[r2SCAN+rVV10] Ca6SnO8 (Fm-3m), no spin: shear modulus = 72.4 GPa, modulus of elasticity = 178 GPa
[r²SCAN] SrAlSiN3 (Cc), (110) surface (remark: may be polar): surface energy γ = 1.62 J/m2
[r²SCAN] rock-salt LaSb (No. 225): shear modulus = 33 GPa, modulus of elasticity = 82 GPa
[the RPA on the spins' coupling (on r2SCAN+U's orbitals)] Br2Fe2O5Sr3 (No. 139): RPA ferromagnetic stabilization energy = -263 meV per magnetic atom